DFT results

| Formula | Symmetry | System | Theory | Remark | Result |
|---|---|---|---|---|---|
| TiSi2 | Cmcm | free-standing 4.28 nm thick (010) film, 31 atomic layers, both faces Si-terminated and cut 1.99 Å above the next Ti layer, 300 K, current along [100], by projection on atomic spheres | r2SCAN | - | ballistic conductance projected onto layer 1 from the top (Si), normalised to the total 6.3 %; ballistic conductance projected onto layer 2 from the top (Ti), normalised to the total 8.6 %; ballistic conductance projected onto layer 3 from the top (Si), normalised to the total 0.8 %; ballistic conductance projected onto layer 4 from the top (Si), normalised to the total 0.5 %; ballistic conductance projected onto layer 5 from the top (Ti), normalised to the total 6.3 %; ballistic conductance projected onto layer 6 from the top (Si), normalised to the total 1.2 % |
| cobalt (Co) | P63/mmc, No. 194 | unsupported (0001) film with a thickness of 0.79 nm, made, slab of 4 atomic layers, ordered Cl adlayer (9.6 atoms/nm²) on the top surface, 300 K, transport along [11-20], projected onto atomic spheres | PBEsol | a lower magnetic state may have been missed; the adsorbed atoms are so close that they probably repel and overlap | G_ads/G_total (ballistic, adsorbed Cl) 5.5 %; proportion of the total ballistic conductance G_bal in atomic plane 1, counting from the top 25.0 %; proportion of the total ballistic conductance G_bal in atomic plane 2, counting from the top 22.6 %; proportion of the total ballistic conductance G_bal in atomic plane 3, counting from the top 20.9 %; proportion of the total ballistic conductance G_bal in atomic plane 4, counting from the top 25.9 % |
| molybdenum phosphide (MoP) | P-6m2, No. 187 | unsupported (0001) film with a thickness of 3.02 nm, made, 19 atomic planes, Mo termination on each side, ordered H adsorption on the top surface at 5.5 atoms nm⁻², [11-20] transport at 300 K, from projections onto atom-centered spheres | r2SCAN | - | G_ads/G_total (ballistic, adsorbed H) 0.1 %; ballistic conductance projected onto layer 1 from the top (Mo), normalised to the total 13.1 %; ballistic conductance projected onto layer 2 from the top (P), normalised to the total 0.6 %; ballistic conductance projected onto layer 3 from the top (Mo), normalised to the total 9.9 %; ballistic conductance projected onto layer 4 from the top (P), normalised to the total 0.6 %; ballistic conductance projected onto layer 5 from the top (Mo), normalised to the total 8.3 % |
| Al3Pt2 | P-3m1, No. 164 | unsupported (0001) film with a thickness of 0.52 nm, made, atomic layers: 5, termination: Al on Pt (both surfaces), as-cut outer layer spacing: 0.97 Å, temperature: 300 K, current direction: [11-20], projection: atomic spheres | r2SCAN | - | ballistic conductance projected onto layer 1 from the top (Al), normalised to the total 7.6 %; ballistic conductance projected onto layer 2 from the top (Pt), normalised to the total 39.1 %; ballistic conductance projected onto layer 3 from the top (Al), normalised to the total 6.7 % |
| titanium monosilicide (TiSi) | Pnma, No. 62 | unsupported (100) film with a thickness of 2.93 nm, made, atomic layers: 36, termination: Ti on Si (both surfaces), as-cut outer layer spacing: 0.86 Å, temperature: 300 K, current direction: [010], projection: atomic spheres | r2SCAN | - | ballistic conductance projected onto layer 13 from the top (Ti), normalised to the total 4.7 %; ballistic conductance projected onto layer 14 from the top (Si), normalised to the total 0.3 %; ballistic conductance projected onto layer 15 from the top (Si), normalised to the total 0.3 %; ballistic conductance projected onto layer 16 from the top (Ti), normalised to the total 4.3 %; ballistic conductance projected onto layer 17 from the top (Ti), normalised to the total 4.6 %; ballistic conductance projected onto layer 18 from the top (Si), normalised to the total 0.3 % |
| ditantalum nitride (Ta2N) | P-3m1, No. 164 | unsupported (10-10) film with a thickness of 1.78 nm, made, 20 atomic planes, both surfaces truncated at the Ta plane 0.89 Å above the next Ta plane, current in the [1-210] direction at 300 K, site-projected within atomic spheres | r2SCAN | magnetic here, unlike the bulk, perhaps spuriously; functionals differ widely on its moments | ballistic conductance projected onto layer 7 from the top (Ta), normalised to the total 5.7 %; ballistic conductance projected onto layer 8 from the top (Ta), normalised to the total 6.5 %; ballistic conductance projected onto layer 9 from the top (N), normalised to the total 1.0 %; ballistic conductance projected onto layer 10 from the top (Ta), normalised to the total 6.5 % |